| crystal | symmetry | theory | remark | mixing energy relative to Ge and Si in the R-3 structure [meV atom⁻¹] |
|---|---|---|---|---|
| SiGe | P1 | MACE-MPA-0 (machine-learned potential) | doubtful | 40.90 |